Calculated properties

one additional F atom incorporated in an amorphous W64B20N16 matrix, mean of the per-cell values / r2SCAN on a learned potential's geometries (remark: a learned potential made the glass; too high, as those sites weren't relaxed in DFT) / median energy of its other sites above the most stable 3.36 eV